First-principles data

Formula & Symmetry & Case & Method & Remark & Result \\
\hline
Cl/Si(100)-(2×1) (1 ML, one Cl per dimer atom) & - & O atom (in C4H8O; bonded to C, and to Si of the surface) of reacted butanal (inserted into a surface Si-Si bond), surface concentration Γ = 0.85 nm⁻² & PBEsol ΔSCF on r²SCAN+rVV10 geometries & not checked against measurements; other products may be lower & core-level O 1s binding-energy shift (relative to O bonded to C in gaseous butanal) -1.10 eV \\
Cl/Si$_{0.5}$Ge$_{0.5}$(100)-(2×1) (one Cl per dimer atom) + 3.3 O(ads) per nm² & - & surface unit cell of 1.23 nm² & r²SCAN+rVV10 & a rebuilt layer, which a real surface needn't reach; one random arrangement of the alloy; this method missed its lab check on level shifts & vacuum potential energy step change from the unmodified surface, relative to the deep-slab potential 0.00 eV \\
elementary step CHCCHCHCO* + * → CCHCHCO* + CH* on Mo(110) & - & - & optB88-vdW//rev-vdW-DF2 & not checked against measurements & reaction energy for separately adsorbed reactants and products -0.17 eV \\
otherwise H-covered Ge(001)-2×1 under −1.5% in-plane strain & - & reaction Cl* + H* → HCl(g) (recombinative desorption) at the two atoms of one dimer (Ge-Cl and Ge-H), surface cell area 2.48 nm² & r²SCAN+rVV10 & not checked against measurements & net reaction energy to the desorbed, separated products 2.11 eV; reaction energy to the adsorbed products, before desorption 1.79 eV; desorption energy E$_{des}$ (gaseous product) 0.32 eV \\
F-covered α-cristobalite SiO$_{2}$(101), 4.9 F per nm² & - & ligand transfer F* + BBr3 → Br* + BFBr2, which hands Br to a top Si atom (originally bonded to 3 O and 1 F), surface unit cell of 1.63 nm² & r²SCAN+rVV10 & - & TS Bader partial charge on the reacting Si atom 3.28 e; TS Bader partial charge on the reacting F atom -0.90 e; TS Bader partial charge on the reacting B atom 1.79 e; TS Bader partial charge on the reacting Br atom -0.52 e \\
4H-SiC & P63mc & W on Si's site, 4H polytype, quasi-cubic (k) Si site, neutral, 2 unpaired electrons, averaged over directions & r²SCAN + T-matrix and Boltzmann transport & this method missed its lab check; leaves out scattering by the defect's spin or reorientation & lattice heat conductivity for 1 × 10¹⁷ defects per cubic centimetre at 300 K 422 W/(m K); 300 K lattice thermal conductivity at a defect density of 1E18 cm-3 387 W/(m K); phonon thermal conductivity at 300 K and a defect density of 1 × 10¹⁹ cm⁻³ 291 W/(m K); lattice heat conductivity for 1 × 10²⁰ defects per cubic centimetre at 300 K 136 W/(m K) \\
wurtzite gallium mononitride & - & Zn$_{i}$ center, defects of charge +2 at 1×10²⁰ cm⁻³, no scattering by free electrons or holes, mean over crystal directions & HSE06 (partly with r²SCAN force constants) + T-matrix and Boltzmann transport & the same calculation in r2SCAN missed its lab check on dopants that give free carriers; the defect's scattering is probably a little low & κ$_{L}$ (300 K, massless defect, IFC perturbation only) 112 W/(m K) \\
amorphous Si$_{3}$N$_{4}$ with 4.3×10¹⁴ cm⁻² NH$_{2}$ and 4.3×10¹⁴ cm⁻² NH & - & reaction [CHO2]* + Ru(tmm)(CO)3 → [CHO2]Ru(tmm)(CO)2* + CO (Ru(tmm)(CO)3 = tricarbonyl(trimethylenemethane)ruthenium) at a full inhibitor layer of HCOOH (bound by HCOOH + NH2* → CHO2* + NH3; 4.3 per nm²), 1.16 nm² surface unit cell & optB88-vdW//r²SCAN+rVV10 & not checked against measurements; an unconfirmed saddle; its edge-sharing tetrahedra may be unusually reactive; one patch of a glass that a learned potential made; the slab has a lower form & ΔE‡ relative to the separated reactants 1.02 eV; reaction barrier from the adsorbed state 1.82 eV \\
gaseous Ti(OH)⁻ & - & triplet, anion of: hydroxotitanium & ωB97X-D3(BJ) & - & harmonic frequency 1 of 3 (lowest to highest) 443 cm⁻¹; harmonic frequency 2 of 3 (lowest to highest) 576 cm⁻¹; harmonic frequency 3 of 3 (lowest to highest) 3876 cm⁻¹ \\
the reaction Rh(MeCp)(chd)(g) + 5/4 HCHO(g) → Rh(s) + 2 C6H6(g) + 5/4 CO(g) + 11/4 H2(g) & - & chd: 1,3-cyclohexadiene & CCSD(T) with measured sublimation enthalpies & - & reaction enthalpy at 298 K -0.32 eV \\
surface reaction NH$_{3}$(ads) + Cl(ads) → NH$_{2}$(ads) + HCl(ads) on Al/Sc-terminated Al$_{3}$Sc(111) & - & - & r²SCAN+rVV10//rev-vdW-DF2 & the same calculation in rev-vdW-DF2 missed its lab check & reaction barrier referenced to the separately adsorbed reactants 1.57 eV \\
gaseous AlH2(iBu)⁺ & - & doublet, cation of: dihydrido(isobutyl)aluminium & ωB97X-D3(BJ) & - & center–ligand internuclear distance R(Al–H) 1.559 angstrom; center–ligand internuclear distance R(Al–C) 2.185 angstrom; C-Al-H bond angle 107 degrees; H–Al–H valence angle 144 degrees \\
surface reaction CH$_{3}$CH(ads) → CH$_{2}$CH(ads) + H(ads) on ScSi(010) with mixed Sc/Si termination (c < a < b) & - & - & rev-vdW-DF2 & not checked against measurements & reaction energy for separately adsorbed reactants and products -0.37 eV \\
amorphous HfO$_{2}$ with 6.7 OH/nm² & - & reaction O-H* + HfCp2Cl2 → O-Hf(C5H5)Cl2* + CpH (HfCp2Cl2 = dichlorobis(cyclopentadienyl)hafnium) at a full inhibitor layer of butanethiol (bound by BuSH + OH* → C4H9S* + H2O; 3.3 per nm²), 1.19 nm² surface unit cell & HSE06-D3(BJ)//r²SCAN+rVV10 & not checked against measurements; a surface atom is drawn up, over an unknown barrier; from a constrained structure, not a true saddle; one patch of a glass that a learned potential made & ΔE‡ relative to the separated reactants 1.36 eV; reaction barrier from the adsorbed state 2.27 eV; shift of the transition-state energy by the inhibitor, inhibited less uninhibited surface, each at its best site 2.19 eV \\
bare non-crystalline InGaZnO$_{4}$ & - & C atom (bonded to 3 H and In; C-In 2.18 Å) of intact adsorbed (3-dimethylaminopropyl)dimethylindium, surface concentration Γ = 0.86 nm⁻² & r²SCAN ΔSCF on r²SCAN+rVV10 geometries & its lab check passed, but had no case like this; one small patch, and a learned potential made the glass; partly dissociated, with a bond stretched by over 18%; at best metastable, as a reacted form is lower & C 1s core-electron binding energy (CEBE) from the adsorbate-free substrate's vacuum level on a scale anchored to one measured line 290.27 eV \\
N(CH$_{3}$)$_{2}$ adlayer on the Si-terminated CoSi$_{2}$ (111) facet & - & 1.12 nm² surface supercell & RPBE//rev-vdW-DF2 & not checked against measurements; the surface itself rearranges; at best metastable in rev-vdW-DF2; a forced packing, past saturation & adsorbate formation energy, averaged over all adsorbates at 7.2/nm², with respect to CH$_{4}$(g), NH$_{3}$(g) and H$_{2}$(g) 4.06 eV \\
2H-MoS2 (P63/mmc) with P on 2.08% of the S sites (7.7×10²⁰ cm⁻³) & - & bulk layered crystal, periodic array of neutral dopants, at the undoped r2SCAN+rVV10 lattice, no spin-orbit coupling & LAK on r²SCAN+rVV10 geometries & not checked against measurements & VBM position above E$_{F}$ in the charged, jellium-compensated undoped cell with the same hole count 0.385 eV \\
the Σ7 (41-50)[0001] symmetric tilt grain boundary in hcp Ru & - & - & RPBE & the same calculation in r2SCAN missed its lab check & grain boundary formation energy 1.870 J m⁻² \\
CH3N(C)CH3 adsorbed on Cu(111) & - & - & RPBE//rev-vdW-DF2 & the same calculation in rev-vdW-DF2 missed its lab check & reaction energy to form it from the gases CH$_{4}$, NH$_{3}$ and H$_{2}$ 4.88 eV \\
polar orthorhombic (Pca21) Hf0.5Zr0.5O2 with Gd on 6.25% of the cation sites and compensating vacancies on 1.56% of the O sites & - & stress-free, one quasi-random Hf15Zr15Gd2O63 cell & DFT (PBEsol) & not checked against measurements & bulk modulus (Voigt–Reuss–Hill average) 206 GPa; isotropic aggregate shear modulus, (G$_{V}$ + G$_{R}$)/2 99 GPa \\
clean Si0.75Ge0.25(001)-2×1, strained to the lattice of Si (−1.0%) & - & reaction GeH4(g) → GeH3* + H* (dissociative adsorption) at the two atoms of one dimer (bare Si and bare Si), 2.36 nm² cell & r²SCAN+rVV10 & this method missed its lab check on barriers; one random arrangement of the alloy & energy barrier measured from the adsorbed state 0.35 eV; ΔE$_{TS}$ with reactants at infinite separation as reference -0.06 eV; activation energy for the back reaction 2.28 eV \\
free-standing (001) slab of tetragonal (P42/nmc) Hf$_{0.5}$Zr$_{0.5}$O$_{2}$ with 6 cation layers & - & indexed on a 3.6 × 3.6 × 5.2 Å cell, Hf and Zr in alternate planes, at +3% biaxial strain, bare, held to its symmetry & HSE06 on r²SCAN+rVV10 geometries & this method missed its lab check; keeps its phase only while its symmetry is held; the k-mesh can miss a band edge & ionisation energy I from bulk E$_{v}$ (mean of top and bottom faces) 8.52 eV \\
the gas-phase dissociative electron attachment e⁻ + WO2F2 → WOF2⁻ + O & - & - & B2GP-PLYP-D3(BJ)//ωB97X-D3(BJ) & not checked against measurements & 0 K thermochemical threshold energy 5.75 eV \\
AlHBr$_{2}$ adspecies on the Al termination of Al$_{3}$Ti(110) & - & - & RPBE//rev-vdW-DF2 & the same calculation in rev-vdW-DF2 missed its lab check on binding energies & harmonic Gibbs free energy of adsorption at 10 Pa and 200 °C -0.06 eV; harmonic Gibbs free energy of adsorption at 10 Pa and 300 °C 0.21 eV; harmonic Gibbs free energy of adsorption at 10 Pa and 400 °C 0.47 eV \\